DFT results

| Formula | Theory | Band offset VBM(CaSc2O4) − VBM(SnO2) [eV] | Band offset CBM(CaSc2O4) − CBM(SnO2) [eV] |
|---|---|---|---|
| orthorhombic CaSc2O4(001) on top of tetragonal SnO2(100) | r2SCAN+rVV10 with HSE06 band edges | 1.34 | 3.68 |